{"compound": "water interstitial (H2O or 2 OH) in a-InGaZnO4 (quench rate 270 K ps⁻¹)", "system": "charge 0, as two hydroxyls, with O bonded to Ga at 1.99 Å, Zn at 2.02 Å, Zn at 2.03 Å, and O bonded to Ga at 2.03 Å, In at 2.26 Å, In at 2.46 Å", "method": "DFT-r2SCAN", "remark": "a learned potential made the glass", "highest harmonic LVM wavenumber of the defect in a rigid host [cm⁻¹]": 3238, "average partial charge of that oxygen from Bader analysis [e]": -1.31}